First-principles data

With harmonic transition-state theory on optB88-vdW//rev-vdW-DF2, we obtain for scission of surface-bound CH₃CH(C)NC(CH₃)NCH(CH)CH₃ into surface-bound CH₃CH(CH)NC(CH₃)N and CH₃CHC on Co(0001) (remark: the same calculation in rev-vdW-DF2 missed its lab check on barriers) a decadic logarithm of the forward rate coefficient in s⁻¹ at 200 °C of 7.4, a decadic logarithm of the forward rate coefficient in s⁻¹ at 300 °C of 8.4, a decadic logarithm of the forward rate coefficient in s⁻¹ at 400 °C of 9.2 and a log10 k_b (s⁻¹ per site, unit coverages) at 300 °C of 2.6. Calculations on the gas-phase ligand exchange Cu(Me-amd) + SiH2Cl2 → CuCl + SiH2ClN(C(CH3)(NCH3))(CH3) (Me-amd: N,N'-dimethylacetamidinate) with PW6B95-D3(BJ)//ωB97X-D3(BJ) (remark: not checked against measurements) yield an enthalpy of reaction at 298 K of -65.0 kJ mol⁻¹.